First-principles data

(100) surface of silicon, initially bare with p(2×2) buckled dimers, after addition of 13.5 fluorine atoms per square nanometer, one impact of a neutral 25 eV Ar atom, incident along the normal, on a line that passes 0.72 Å from F 1.0 Å above the top and 1.81 Å from Si 0.2 Å below the top, slab at 0 K; RPBE on r²SCAN geometries (remark: not checked against measurements; one trajectory, not a mean); E_final − E_initial (relaxed slab + outgoing species at rest vs. untouched slab + free projectile): 2.88 eV